When a Fe_{Al} center in AlN (charge +1, spin 2, about C3v symmetry, nucleus: N with 3 Al at 1.90 to 1.94 Å and 1 Fe at 1.91 Å, 1.91 Å from the atom with the most spin, mean of 3 alike) is calculated with HSE06, the smallest-magnitude principal value of the ¹⁴N hyperfine tensor is 2.20 MHz, the ¹⁴N principal hyperfine coupling constant (middle by magnitude) is 4.30 MHz, the largest-magnitude principal value of the ¹⁴N hyperfine tensor is 7.08 MHz and the core-polarization contribution to the ¹⁴N isotropic hyperfine coupling constant is -1.62 MHz.